MnCoGe [P-62m] by r2SCAN with spin–orbit coupling → orbital moment μ_L of Mn for spins parallel to the c axis 0.018 μB, orbital magnetic moment of manganese with spins along the a axis 0.021 μB
BaCrF4 [C2/m] by r2SCAN with spin–orbit coupling → m_L(Cr) with the spin axis along [1 0 −0.72] -0.031 μB, Cr orbital moment for magnetization along the b axis -0.010 μB
MoFeNiRh [I-4m2] by r2SCAN with spin–orbit coupling → orbital moment μ_L of Mo for spins parallel to the c axis 0.016 μB, orbital moment μ_L of Ni for spins parallel to the c axis 0.007 μB, orbital moment μ_L of Rh for spins parallel to the c axis 0.010 μB, orbital magnetic moment of molybdenum with spins along the a axis 0.004 μB, orbital magnetic moment of iron with spins along the a axis 0.053 μB
Co5Ir [Amm2] by r2SCAN with spin–orbit coupling → orbital magnetic moment of iridium with spins along the a axis 0.061 μB, orbital moment μ_L of Ir for spins parallel to the c axis 0.054 μB
Fe2Te [P-3m1] by r2SCAN with spin–orbit coupling → orbital moment μ_L of Te for spins parallel to the c axis -0.021 μB
hexagonal strontium manganese trioxide [P63/mmc] by r2SCAN with spin–orbit coupling → orbital moment μ_L of Mn for spins parallel to the c axis -0.012 μB, orbital magnetic moment of manganese with spins along the a axis -0.013 μB
Ag2MnCr2S6 [C2/m] by r2SCAN with spin–orbit coupling → Cr orbital moment for magnetization along the b axis -0.019 μB, m_L(Cr) with the spin axis along [1 0 −0.05] -0.017 μB
MnNi3 [I4/mmm] by r2SCAN with spin–orbit coupling → orbital moment μ_L of Mn for spins parallel to the c axis 0.012 μB, orbital magnetic moment of manganese with spins along the a axis 0.014 μB
ZnRuSbO6 [P42nm] by r2SCAN with spin–orbit coupling → orbital moment μ_L of Ru for spins parallel to the c axis -0.012 μB, orbital magnetic moment of ruthenium with spins along the a axis -0.015 μB
HfMn2 [P63/mmc] by r2SCAN with spin–orbit coupling → orbital moment μ_L of Hf for spins parallel to the c axis -0.014 μB, orbital magnetic moment of hafnium with spins along the a axis -0.031 μB
Y2CoIn8 [P4/mmm] by r2SCAN with spin–orbit coupling → orbital magnetic moment of cobalt with spins along the a axis 0.067 μB, orbital moment μ_L of Co for spins parallel to the c axis 0.057 μB
MoPt6Al [P4/mmm] by r2SCAN with spin–orbit coupling → orbital moment μ_L of Mo for spins parallel to the c axis 0.010 μB, Mo orbital magnetic moment (spin quantization axis along [110]) 0.018 μB